Calculated properties

At the optB86b-vdW level, LuBaP2O8 (P-3m1) shows a DOS within ~0.4 eV of E_F of 0.782 states/eV per atom.
According to DFT-r2SCAN, scandium rhodium antimonide (ScRh5Sb) (P4/mmm) has an E_form of -0.43 eV per atom.
At the DFT-PBEsol level, CmPd3 (Pm-3m) (+3% uniaxial strain along [110], other dimensions held) shows a DOS within ~0.4 eV of E_F of 0.605 states/eV per atom, a largest on-site spin moment of 6.623 μ_B, a strain-induced change in total energy of 10.15 meV per atom and a uniaxial stress σ (positive in tension) of 6.050 GPa.
At the PBEsol+DMFT level, calcium niobium nitride (Ca2NbN3) (C2/c) (-1% biaxial strain in the (010) plane) shows a largest long-lived d-shell local moment in the paramagnetic state of 0.000 μ_B and a largest instantaneous d-shell magnetic moment of 1.578 μ_B.
At the AM05 level, SrAg3Al2 (P6/mmm) shows a cell volume per atom of 20.2 Å³/atom.
At the rVV10 level, C7H7Cl2CuN7 (P-1) shows a lowest q = 0 optical phonon frequency ν_opt (minus sign if imaginary) of 14.78 cm-1.
According to OFR2, gold silver germanide (Au4Ag4Ge) (I4/mmm) has a DOS within ~0.2 eV of E_F of 0.293 states/eV per atom.
At the DFT-PBEsol level, Heusler SnCo2Mn (+3% uniaxial strain along [110]) shows a DOS within ~0.2 eV of E_F of 0.340 states/eV per atom, a mean carrier speed at the Fermi energy of 5.215 10⁵ m/s, an electron spin polarization in an energy window around E_F of 78.51 %, a largest on-site spin moment of 3.147 μ_B, a magneto-crystalline anisotropy energy per atom (positive values indicate an easy axis) of 0.012 meV per atom and a MAE per unit volume (positive for easy-axis anisotropy) of 0.153 MJ/m³. When unstrained SnCo2Mn (L2_1, Fm-3m) is measured, the ordered moment is 3.6 μB (for Mn).
According to DFT-PBEsol, Zn2Ba2PSbO (Cm) has an average electron effective mass of 0.23 mₑ.
At the rev-vdW-DF2 level, Bi2Sb2SeTe5 (Cm) (remark: doubtful: it relaxed to a cell whose proportions differ from the given one's by over 8%) shows an E_form of -0.20 eV per atom.
At the DFT-r2SCAN level, intermetallic BaAu4Bi4 (I4/m) shows an E_form of -0.25 eV per atom.
According to GLLB-SC, Au2Cs4AsP (Amm2) has a calculated VBM–CBM gap of 2.21 eV.